Calculated properties

We ran SevenNet-0 (machine-learned potential) on Sc5BiSe4 (Immm) (remark: without LO-TO splitting) and found that its top zone-centre optical mode is 242 cm^-1.
We ran SevenNet-0 (machine-learned potential) on ScRhAu$_2$ (I4/mmm, tetragonal) (remark: doubtful: it relaxed to a cell whose proportions differ from the given one's by over 8%; without LO-TO splitting) and found that its top zone-centre optical mode is 187 cm^-1.
We ran DFT-PBEsol on ZrFeSb (P6$_3$mc, hexagonal) (remark: without LO-TO splitting) and found that its top zone-centre optical mode is 237 cm^-1.
We ran DFT-PBEsol on PbSbO2I (Cmcm) (remark: without LO-TO splitting) and found that its top zone-centre optical mode is 519 cm^-1.
When Zn3SSeTe (Imm2, No. 44) is calculated with PET-OMat-S (machine-learned potential) (remark: without LO-TO splitting), the top zone-centre optical mode is 266 cm^-1.
We ran rVV10 on NiV$_2$F$_{12}$ (P$\bar{1}$, triclinic) (remark: without LO-TO splitting) and found that its top zone-centre optical mode is 745 cm^-1.
When Ru4Rh3 (P63/m) is calculated with PET-OMat-S (machine-learned potential) (remark: without LO-TO splitting), the top zone-centre optical mode is 245 cm^-1.
We ran SevenNet-0 (machine-learned potential) on Hf3Zr2C5 (I4/mmm) (remark: without LO-TO splitting) and found that its top zone-centre optical mode is 620 cm^-1.
When PtPd$_5$Ag$_4$ (P4/mmm, tetragonal) is calculated with DFT-PBEsol (remark: without LO-TO splitting), the top zone-centre optical mode is 207 cm^-1.
We ran PET-OMat-S (machine-learned potential) on YGaSe2 (R-3m) (remark: without LO-TO splitting) and found that its top zone-centre optical mode is 196 cm^-1.
When Ru$_2$Co$_3$Ni (P3m1, trigonal) is calculated with DFT-PBEsol (remark: without LO-TO splitting), the top zone-centre optical mode is 302 cm^-1.
We ran DFT-PBEsol on CoNi4Cu5 (C2/m) (remark: without LO-TO splitting) and found that its top zone-centre optical mode is 284 cm^-1.